Calculated properties

- hydroxylated (-111) face of monoclinic-phase ZrO<sub>2</sub> bearing 4.5 bridging OH groups per square nanometer, F atom (bonded to Si; accepting an H bond from O) of intact adsorbed SiF4, surface concentration Γ = 0.75 nm⁻²: r2SCAN+rVV10 (remark: a bond of the surface opens) bond length F-Si 1.68 Å, hydrogen-bond length from H to its acceptor (accepted from O) 1.67 Å, height above the adsorbate-free surface's top heavy atom 1.1 Å